According to r2SCAN+rVV10, the reaction Ru(PhEt)(Et-chd) → Ru(PhEt)* + Et-chd (with further changes of bonds; Ru(PhEt)(Et-chd) = (1-ethyl-1,4-cyclohexadiene)(ethylbenzene)ruthenium) on a-SiO$_{2}$ (4.1 OH/nm²) (1.45 nm² supercell) (remark: one patch of a glass that a learned potential made; other bonds change too; the slab has a lower form) has a Ru-O distance at the transition state (a bond that the reaction forms) of 2.36 Å, a Ru-C distance at the transition state (a bond that the reaction breaks, shortest of 4) of 2.15 Å, a Ru-C distance at the transition state (a bond that the reaction breaks, longest of 4) of 3.84 Å and a lower bound on the transition state's imaginary frequency of 995 cm-1.